Calculated properties

Calculations on SiF2I adsorbed on Si/Ti-terminated C54-TiSi2(131) (axes a < b < c) with rev-vdW-DF2 (remark: this method missed its lab check) yield a formation energy relative to HF(g), SiH$_4$(g), HI(g) and H$_2$(g) of -5.24 eV.
Calculations on atomic O adsorbed on Ru(0001) precovered with 1.3 PhEt per nm² (1.59 nm² cell, PhEt: ethylbenzene) with optB88-vdW//rev-vdW-DF2 (remark: the same calculation in rev-vdW-DF2 missed its lab check on clean surfaces) yield a formation energy referenced to gas-phase H$_2$O and H$_2$ of -0.72 eV.
Calculations on MoO(CH$_2$CHCHCH$_2$) on Mo(110) with RPBE//rev-vdW-DF2 (remark: the same calculation in rev-vdW-DF2 missed its lab check; close to its periodic image, so may depend on the cell's size) yield an E$_{form}$ using solid Mo and CH$_4$, H$_2$O and H$_2$ gases as references of 3.29 eV.
Calculations on interstitial fluorine in low-density amorphous InGaZnO$_4$ (5.53 g/cm³) (averaged over sites, E$_F$ = CBM, ½F$_2$ reference) with r2SCAN (remark: a learned potential made the glass; not checked against measurements) yield an E$_f$ (q = -1) of -3.40 eV.
With HSE06, we obtain for H_O (one H on an O site) in amorphous In-Ga-Zn oxide with In:Ga:Zn = 3:2:1 (3-site average, 3 In + 1 Ga coordination, E$_F$ = E$_C$, ½O$_2$ and ½H$_2$ references) (remark: a learned potential made the glass; not checked against measurements) an E$_f$ (q = +1) of 3.17 eV.
With optB88-vdW//rev-vdW-DF2, we obtain for adsorbed CH$_3$CH on the silicon-terminated (210) surface of TiSi (indexed with b < c < a) (remark: the same calculation in rev-vdW-DF2 missed its lab check) a formation energy referenced to gas-phase CH$_4$ and H$_2$ of 1.06 eV.
Calculations on interstitial O in a non-crystalline In-Ga-Zn mixed oxide (In:Ga:Zn = 4:2:3 by moles of metal) (at a site where it rests at charge 0 as a peroxide ion, with O bonded to Ga at 1.96 Å, In at 2.19 Å, and O bonded to In at 2.09 Å, Zn at 2.19 Å, In at 2.64 Å, Fermi level at the conduction band minimum, against ½O2) with r2SCAN (remark: a learned potential made the glass; not checked against measurements, and a related check on crystals missed; one site in one model; includes a lasting rearrangement of the glass) yield an E$_f$ (q = -2) of -0.74 eV.
Calculations on the chlorine-on-oxygen substitutional defect in amorphous indium-gallium-zinc oxide (In:Ga:Zn molar ratio of 1:2:1) (site mean, E$_F$ set to the CBM, μ values = ½E(Cl$_2$) and ½E(O$_2$)) with HSE06 (relaxed in HSE06) (remark: a learned potential made the glass; not checked against measurements; some of its traps are shallow in r2SCAN, and may ionise in a larger cell) yield an E$_f$ (q = -1) of 2.91 eV.
With rev-vdW-DF2, we obtain for cyclo-C(CHCH)CHCHCHCH adsorbed on Ir(111) (remark: this method missed its lab check) a formation energy referenced to gas-phase CH$_4$ and H$_2$ of 5.56 eV.
Calculations on Al(CH$_3$)$_3$Cl on Rh(211) with optB88-vdW//rev-vdW-DF2 (remark: the same calculation in rev-vdW-DF2 missed its lab check; a pose with a barely broken bond is lower; some starts fell apart, so it may be short-lived) yield an E$_{form}$ using solid Al and CH$_4$, HCl and H$_2$ gases as references of -0.91 eV.
With RPBE//rev-vdW-DF2, we obtain for CH$_2$OH on Si-terminated NbSi$_2$(10-12) (remark: the same calculation in rev-vdW-DF2 missed its lab check) a formation energy relative to CH$_4$(g), H$_2$O(g) and H$_2$(g) of 1.45 eV.
Calculations on interstitial F in amorphous In-Ga-Zn oxide (In:Ga:Zn = 2:1:1) (at a site where it rests at charge -1 as a fluoride ion, with F bonded to In at 2.14 Å, In at 2.22 Å, Fermi level at the conduction band minimum, against ½F2) with HSE06 (relaxed in HSE06) (remark: a learned potential made the glass; not checked against measurements; one site in one model) yield an E$_f$ (q = -1) of -3.26 eV.